ωB97X-D3(BJ) run on gaseous La(NHMe)3⁻, doublet, anion of: tris(methylamido)lanthanum finished: distance from central La to ligand N = 2.337 Å, smallest ∠(N–La–N) = 110 deg, ∠(N–La–N)_max = 111 deg